Simulation summary

Task: estimate the r²SCAN result for Hf2V3Ni [R-3m] (in the Ta2V3Ni lattice).
Answer: average distance from each atom to its closest neighbor 2.601 Å and average of the 16 shortest interatomic distances from the Hf site 2.939 Å

Q: What does r²SCAN give for HfVCS [P-6m2] (in the HfNbCS lattice)?
A: The average distance from each atom to its closest neighbor is 2.327 Å and the average of the 3 shortest interatomic distances from the V site is 2.187 Å.

Task: estimate the GGA-PBEsol result for RbIO3 [Pmn21] (in the CsIO3 lattice).
Answer: average distance from each atom to its closest neighbor 2.080 Å and average of the 12 shortest interatomic distances from the Rb site 3.287 Å

Q: What does GGA-PBEsol give for Sn3MgSSe3 [R3m] (in the Sn3CdSSe3 lattice)?
A: The average distance from each atom to its closest neighbor is 2.869 Å and the average of the 6 shortest interatomic distances from the Mg site is 2.765 Å.